Computed values

elementary step Al(C2H5)3Cl* → Al(C2H5)3* + Cl* on D0₂₃-type ZrAl3(110) with Al termination
functional: RPBE//rev-vdW-DF2
remark: this method puts whole depositions too far uphill
reaction energy relative to isolated adsorbed species, without coadsorbate interactions: -0.07 eV

F-terminated Si0.5Ge0.5(100)-(2×1) with one F per dimer atom, etch step (*Si)SiF3 + *Ge-F → *Si-*Ge + SiF4(g), where the two that stay were already bonded before the step (SiF4 leaving, with a neighbour's F; once the site has reacted with 2 F2), before its 2.33 Å bond breaks, the reacting Si has bonded neighbors F at 1.56, 1.58, 1.60 Å and Si at 2.33 Å, simulation cell area 1.22 nm²
functional: r2SCAN+rVV10
remark: this method missed its lab check on desorption; may include the relief of strain in an etched pit; one random arrangement of the alloy
rxn energy (to sep. products): -0.02 eV

GeSe2 in non-crystalline form, reaction Ge-Se + NH3 → Ge-NH2 + H-Se of one molecule with one Ge-Se bond, scission of a representative 2.4 Å bond, with 4 Se around the attacked germanium and 2 Ge subtending 101° at the leaving selenium
functional: r2SCAN+rVV10
remark: this method missed its lab check on reaction energies; a learned potential made the glass
energy change on reaction, starting from the free gas and the gas-free glass (negative when favoured): 0.91 eV

β-Si3N4(0001) with mixed NH2 (6.0 per nm²) and NH (6.0 per nm²) termination, reaction N-SiHCl2* + NH2 → N-SiHCl(NH2)* + Cl (ligand's substitution by a radical; following N-H* + SiHCl3 → N-SiHCl2* + HCl; the grafted Si is bonded to one NH of the surface), cell cross-section 1.50 nm² parallel to the surface
functional: HSE06-D3(BJ)//r2SCAN+rVV10
remark: not checked against measurements
energy of reaction between isolated reactants and isolated products: 0.16 eV

ZrCl4* + SiCl3* → ZrCl3* + SiCl4* on Si-terminated ZrSi2(021), indexed in the c < a < b setting
functional: optB88-vdW//rev-vdW-DF2
remark: this method puts whole depositions too far uphill
reaction energy relative to isolated adsorbed species, without coadsorbate interactions: 0.98 eV

C2H2* dissociation to 2 CH* on Ir(100)
functional: r2SCAN+rVV10//rev-vdW-DF2
remark: not checked against measurements
reaction energy relative to isolated adsorbed species, without coadsorbate interactions: -0.61 eV

the reaction HCOOH* → HCO* + OH* on Rh(100)
functional: r2SCAN+rVV10//rev-vdW-DF2
remark: not checked against measurements
reaction energy relative to isolated adsorbed species, without coadsorbate interactions: -0.97 eV

Ge(111) with one H on each top Ge atom, etch step (*Ge)Ge(OH)3 + H(g) → *Ge• + GeH(OH)3(g) (H• breaking the last Ge-Ge back bond), simulation cell with a 1.25 nm² cross-section parallel to the surface
functional: HSE06-D3(BJ)//r2SCAN+rVV10 with a ωB97M-V cluster correction
remark: not checked against measurements
E_rxn, isolated reactants to isolated products: -0.80 eV
reaction energy before product desorption, relative to the separated reactants: -1.19 eV
product desorption energy: 0.39 eV

step NH3* → NH2* + H* on DMBD-precovered Ru(10-15) (1.2 DMBD/nm²), 1.69 nm² cell, dmbd: 2,3-dimethylbutadiene
functional: r2SCAN+rVV10//rev-vdW-DF2
remark: not checked against measurements
reaction energy relative to isolated adsorbed species, without coadsorbate interactions: -0.80 eV

Al(N(CH3)2)3Cl* ⟶ Al(N(CH3)2)3* + Cl* over Al/Cu-terminated η2-CuAl(001) (cell axes b < c < a)
functional: optB88-vdW//rev-vdW-DF2
remark: this method puts whole depositions too far uphill
reaction energy relative to isolated adsorbed species, without coadsorbate interactions: 0.25 eV

formation of MoBr* and HBr* from MoBr2* and H* on Si-terminated MoSi2(10-11) (hexagonal phase)
functional: rev-vdW-DF2
remark: this method puts whole depositions too far uphill
reaction energy relative to isolated adsorbed species, without coadsorbate interactions: 1.26 eV

the reaction SiClF* → SiF* + Cl* on Co/Si-terminated CoSi2(110)
functional: optB88-vdW//rev-vdW-DF2
remark: not checked against measurements
reaction energy relative to isolated adsorbed species, without coadsorbate interactions: -0.25 eV